First-principles data

At the PBEsol level, an ordered BaGe0.5Si0.5(0 1 0) slab in Amm2 (5.0 Å thin film) shows a mean distance to the nearest neighbour of 2.827 Å, a distance between the film's outermost nuclei of 3.412 Å and a shortest distance between two atoms of 2.483 Å.
At the PBEsol level, an Al1 Bi1 Ga1 In1 Sb4(1 0 0) slab in I-4 (12.8 Å thin film) shows a mean distance to the nearest neighbour of 2.697 Å, a distance between the film's outermost nuclei of 12.08 Å and a shortest distance between two atoms of 2.603 Å.
According to PBEsol, a Ni1 Si4 Ti1(11-20) slab in R-3m (7.3 Å thin film) has a mean distance to the nearest neighbour of 2.322 Å, a distance between the film's outermost nuclei of 5.497 Å and a shortest distance between two atoms of 2.259 Å.
According to PBEsol, a platinum(1 1 1) slab in Fm-3m (11.4 Å thin film) has a mean distance to the nearest neighbour of 2.758 Å, a distance between the film's outermost nuclei of 9.029 Å and a shortest distance between two atoms of 2.751 Å.
According to PBE, the (11-20) surface of In2GaAl2P5 in R3m (4.0 Å film) has a mean distance to the nearest neighbour of 2.354 Å, a distance between the film's outermost nuclei of 2.698 Å and a shortest distance between two atoms of 2.303 Å.
According to PBE, a Co1 Ge1 Ni1 Si1(1 1 0) slab in Pmm2 (9.0 Å thin film) has a mean distance to the nearest neighbour of 2.343 Å, a distance between the film's outermost nuclei of 6.927 Å and a shortest distance between two atoms of 2.242 Å.
According to r²SCAN, the (010) surface of Ta2WMoSi8 in Cmm2 (12.0 Å film) has a mean distance to the nearest neighbour of 2.538 Å, a distance between the film's outermost nuclei of 10.34 Å and a shortest distance between two atoms of 2.491 Å.
According to PBEsol, a chromium nitride(11-20) slab in P-6m2 (4.0 Å thin film) (remark: doubtful) has a mean distance to the nearest neighbour of 1.904 Å, a distance between the film's outermost nuclei of 2.542 Å and a shortest distance between two atoms of 1.871 Å.
At the PBE+D3(BJ) level, a 2D form of Pd1 Se6 Ta2 in C2/m (number of layers: 2) shows a mean distance to the nearest neighbour of 2.535 Å, a height between the outermost atoms of 9.998 Å and a mean spacing of the layers of 6.085 Å.
According to PBEsol, an As1 Ga1 In1 N1(11-20) slab in P3m1 (3.6 Å thin film) has a mean distance to the nearest neighbour of 2.068 Å, a distance between the film's outermost nuclei of 3.029 Å and a shortest distance between two atoms of 1.853 Å.
According to PBEsol, the (11-20) surface of TaNbC2 in P-6m2 (5.5 Å film) has a mean distance to the nearest neighbour of 2.073 Å, a distance between the film's outermost nuclei of 4.119 Å and a shortest distance between two atoms of 2.029 Å.
At the PBEsol level, an Al2 Ti1(0 0 1) slab in I4_1/amd (6.0 Å thin film) shows a mean distance to the nearest neighbour of 2.722 Å, a distance between the film's outermost nuclei of 4.184 Å and a shortest distance between two atoms of 2.686 Å.
According to PBE, an ordered Si1.5Ge0.5C(1 1 0) slab in C222_1 (4.6 Å thin film) has a mean distance to the nearest neighbour of 1.921 Å, a distance between the film's outermost nuclei of 3.713 Å and a shortest distance between two atoms of 1.826 Å.
According to PBEsol, the (110) surface of anatase-type ZrO2 in I41/amd (7.1 Å film) has a mean distance to the nearest neighbour of 1.993 Å, a distance between the film's outermost nuclei of 5.862 Å and a shortest distance between two atoms of 1.933 Å.
According to PBEsol, a hcp cobalt(0001) slab in P6_3/mmc (17.8 Å thin film) has a mean distance to the nearest neighbour of 2.410 Å, a distance between the film's outermost nuclei of 15.78 Å and a shortest distance between two atoms of 2.389 Å.
According to PBE, an ordered NiGe0.5Si0.5(0 1 0) slab in P2_1/m (3.4 Å thin film) has a mean distance to the nearest neighbour of 2.248 Å, a distance between the film's outermost nuclei of 2.930 Å and a shortest distance between two atoms of 2.211 Å.